Calculations on CdTaVO6 [Cm] with GGA-PBEsol yield a mean distance from V to its 4 nearest neighbours of 1.800 Å and a mean distance from Ta to its 4 nearest neighbours of 1.896 Å.